Computed values

DFT-r2SCAN run on LuIr4Au in F-43m, on the lattice of LuNi4Au finished: lowest optical phonon frequency at Γ (imaginary shown as negative) = -101.7 cm⁻¹
DFT-PBEsol run on monoclinic zinc metagermanate in C2/m, no. 12 finished: lowest optical phonon frequency at Γ (imaginary shown as negative) = 93.78 cm⁻¹, lattice thermal conductivity at 300 K, averaged over x, y and z = 7.342 W/mK, directionally averaged lattice thermal conductivity at 300 K without isotope scattering = 7.431 W/mK
r2SCAN+rVV10 run on Co4S3OCl4 in P3m1 finished: lowest optical phonon frequency at Γ (imaginary shown as negative) = 167.8 cm⁻¹
DFT (LDA) run on trigonal As2 Sn2 Te5 in P-3m1, no. 164, ε_biax = -2% in the (0001) plane (remark: doubtful: differences from other cells or methods may come from unequal k-meshes, smearings or other settings) finished: lowest optical phonon frequency at Γ (imaginary shown as negative) = 30.82 cm⁻¹